Simulation summary

crystal, system, functional, remark, result
"trimethylsilylated α-cristobalite SiO2(101) (2.4 OSiMe3/nm², 2.4 OH/nm²)", "B atom (bonded to 3 F, and to O of the surface) of intact adsorbed BF3, coverage 0.61 per nm²", r²SCAN ΔSCF on r²SCAN+rVV10 geometries, "its lab check passed, but had no case like this; one of several forms of this termination", "core-level B 1s binding energy (from the vacuum level of the adsorbate-free surface, calibrated to one measured line) 200.01 eV"
unpassivated silicon (100) in the p(2×2) tilted-dimer structure, "B atom (bonded to 3 H, and to 2 Si of the surface) of intact adsorbed BH3, coverage 0.85 per nm²", r²SCAN ΔSCF on r²SCAN+rVV10 geometries, "its lab check passed, but had no case like this; partly dissociated, with a bond stretched by over 18%", "core-level B 1s binding energy (from the vacuum level of the adsorbate-free surface, calibrated to one measured line) 193.50 eV"
amorphous Al2O3 with 7.2 F per nm², "B atom (bonded to 3 F, and to O of the surface) of intact adsorbed BF3, coverage 0.90 per nm²", r²SCAN ΔSCF on r²SCAN+rVV10 geometries, "its lab check passed, but had no case like this; one small patch, and a learned potential made the glass; the surface is metastable, as it has a lower form; a bond of the surface opens", "core-level B 1s binding energy (from the vacuum level of the adsorbate-free surface, calibrated to one measured line) 201.21 eV"
hydroxylated monoclinic HfO2 (-111) facet with 2.3 terminal OH and 2.3 μ-OH groups per nm², "B atom (bonded to 4 H and B; one of 2 alike) of intact adsorbed B2H6, coverage 0.76 per nm²", PBEsol ΔSCF on r²SCAN+rVV10 geometries, "its lab check passed, but had no case like this; at best metastable, as a reacted form is lower", "core-level B 1s binding energy (from the vacuum level of the adsorbate-free surface, calibrated to one measured line) 195.65 eV"
clean RuAl(110), "B atom (in B2H4; bonded to 3 H and B, and to Ru of the surface) of reacted B2H6 (split into B2H4 (on Ru) and 2 × H (on Ru)), coverage 1.00 per nm²", PBEsol ΔSCF on r²SCAN+rVV10 geometries, "its lab check passed, but had no case like this; other products may be lower", "core-level B 1s binding energy (from the Fermi level, calibrated to one measured line) 188.45 eV"
"amorphous Si3N4 (NH2: 4.3 nm⁻², NH: 4.3 nm⁻²)", "B atom (in B2H6; bonded to 3 H, and to N of the surface) of reacted B2H6 (rearranged), coverage 0.86 per nm²", PBEsol ΔSCF on r²SCAN+rVV10 geometries, "its lab check passed, but had no case like this; one small patch, and a learned potential made the glass; the surface is metastable, as it has a lower form; other products may be lower", "core-level B 1s binding energy (from the vacuum level of the adsorbate-free surface, calibrated to one measured line) 193.50 eV"
"bare (010) surface of NiSi (space group Pnma, b < a and b < c)", "B atom (in BF2; bonded to 2 F, and to Si of the surface) of reacted BF3 (split into BF2 (on Si) and F (on Si)), coverage 0.89 per nm²", PBEsol ΔSCF on r²SCAN+rVV10 geometries, "its lab check passed, but had no case like this; the thin slab distorts; the surface is metastable, as it has a lower form; other products may be lower", "core-level B 1s binding energy (from the Fermi level, calibrated to one measured line) 191.78 eV"
"p(2×2)-O/Ir(111) (0.25 ML, fcc hollow)", "B atom (bonded to 3 F, and to O of the surface) of intact adsorbed BF3, coverage 0.98 per nm²", RPBE ΔSCF on r²SCAN+rVV10 geometries, "its lab check passed, but had no case like this; a bond of the surface opens", "core-level B 1s binding energy (from the Fermi level, calibrated to one measured line) 192.59 eV"
clean Ru(0001), "B atom (bonded to 3 H, and to 3 Ru of the surface) of intact adsorbed BH3, coverage 0.99 per nm²", PBEsol ΔSCF on r²SCAN+rVV10 geometries, "its lab check passed, but had no case like this", "core-level B 1s binding energy (from the Fermi level, calibrated to one measured line) 189.02 eV"